ordered TiPtGe0.5Si0.5 [R3m], +2% (11-20) biaxial strain | PBE0 | calculated minimum direct energy gap 2.596 eV